Formula & Symmetry & Case & Functional & Result \\
\hline
Ge4 Si2 Ta3 & C222, orthorhombic & (001) surface, 6.7 Å film & PBEsol & density of states within about 0.2 eV of the Fermi level 0.985 states/eV per atom \\
Ba1 Mo1 S4 & I4$_1$/a, tetragonal & - & HSE06@PBE & computed band gap 2.04 eV \\